DFT results

compound & space group & system & method & remark & surface energy σ [J/m^2] \\
\hline
(010) CdHg$_2$SeTe$_2$ surface & Cmc2$_1$ & 11.7 Å thick & DFT (PBEsol) & - & 0.19 \\
(100) YNbAsO surface & P4/nmm & 3.9 Å thick & DFT (PBEsol) & - & 1.44 \\
GeS2 & Fdd2 & (100) surface, 11.9 Å film & TPSS & doubtful: it includes the strain energy of another functional's geometry & 0.30 \\
(11-20) SrAuP surface & P-6m2 & 10.6 Å thick & DFT (PBEsol) & - & 0.92 \\